Simulation summary

P42/nmc tetragonal ZrO2:(Y,F), Y on 3.12% of cation sites, F on 1.56% of anion sites, stress-free, one quasi-random Zr31YO63F cell
functional: r²SCAN+rVV10
remark: not checked against measurements
mean optical permittivity: 5.04

P42/nmc-phase Hf0.5Zr0.5O2 whose cation sites are 18.8% Eu and whose O sites are 4.69% vacant, the vacancies compensating the dopant, stress-free, one quasi-random Hf13Zr13Eu6O61 cell
functional: r²SCAN+rVV10
remark: not checked against measurements; the tetragonal cell is distorted, and is tetragonal only on average; nearer to cubic than to tetragonal
mean optical permittivity: 4.77

t-phase (P42/nmc) HfO2 with Zr dopants on 50% of cation sites filling adjacent cation planes in turn, planes normal to c in the polar phase, stress-free, Hf16Zr16O64 cell
functional: DFT-LDA
remark: not checked against measurements
mean optical permittivity: 5.41

P42/nmc-phase ZrO2 whose cation sites are 12.5% Al and whose O sites are 3.12% vacant, the vacancies compensating the dopant, stress-free, one quasi-random Zr28Al4O62 cell
functional: r²SCAN+rVV10
remark: not checked against measurements; the tetragonal cell is distorted, and is tetragonal only on average
mean optical permittivity: 4.83

Al-Ta co-doped m-HfO2 (P21/c), 6.25 cat% Al and 6.25 cat% Ta, stress-free, one quasi-random Hf28Al2Ta2O64 cell
functional: HSE
remark: not checked against measurements
mean optical permittivity: 4.27

P42/nmc-phase HfO2 whose cation sites are 6.25% Ni and whose O sites are 3.12% vacant, the vacancies compensating the dopant, stress-free, one quasi-random Hf30Ni2O62 cell
functional: r²SCAN
remark: not checked against measurements; the tetragonal cell is distorted, and is tetragonal only on average
mean optical permittivity: 4.69

Y-P co-doped m-HfO2 (P21/c), 9.38 cat% Y and 9.38 cat% P, stress-free, one quasi-random Hf26Y3P3O64 cell
functional: r²SCAN
remark: not checked against measurements
mean optical permittivity: 4.26

P21/c-phase ZrO2 with 6.25% of cation sites Al, 6.25% of cation sites Y and 3.12% of O sites vacant to compensate charge, stress-free, one quasi-random Zr28Al2Y2O62 cell
functional: r²SCAN
remark: not checked against measurements
mean optical permittivity: 4.64

aluminum and tungsten co-doped tetragonal-phase Hf0.5Zr0.5O2 (P42/nmc), at 12.5% and 6.25% of cation sites, respectively, stress-free, one quasi-random Hf13Zr13Al4W2O64 cell
functional: r²SCAN
remark: not checked against measurements; the tetragonal cell is distorted, and is tetragonal only on average
mean optical permittivity: 4.76

monoclinic (P21/c) ZrO2 with La on 18.8% of the cation sites and compensating vacancies on 4.69% of the O sites, stress-free, one quasi-random Zr26La6O61 cell
functional: GGA-PBEsol
remark: not checked against measurements
mean optical permittivity: 5.11

polar orthorhombic (Pca21) HfO2 with N on 3.12% of the anion sites and F on 3.12% of the anion sites, stress-free, Hf32O60N2F2 cell
functional: HSE
remark: not checked against measurements
mean optical permittivity: 4.44

P42/nmc tetragonal ZrO2:(Ta,N), Ta on 3.12% of cation sites, N on 1.56% of anion sites, stress-free, one quasi-random Zr31TaO63N cell
functional: GGA-PBEsol
remark: not checked against measurements
mean optical permittivity: 5.66